ordered Sn0.125Si0.875 (space group Pm) (in the unit cell of GeSi7) was studied in PET-OMat-S (machine-learned potential), where its GH equals 50.72 GPa and its Hill Young's modulus EH equals 130.1 GPa. Within PBEsol+D3(BJ), InAl2BP4 (space group P3m1) is found to have a lowest Γ-point phonon frequency excluding acoustic modes (imaginary reported as negative) of 46.02 cm^-1. Within PBE, MoRu (space group P-6m2) is found to have a density of states within about 0.2 eV of the Fermi energy of 0.925 states/eV per atom, an average electron speed at the Fermi level of 4.935 10⁵ m/s and an E − E(P-3m1) of -53.23 meV/atom. NaCl-type sodium hydride (-1.2% strain applied along the [001] axis) was studied in LDA (remark: doubtful), where its reciprocal of the direction-averaged inverse hole effective mass equals 1.353 m_0.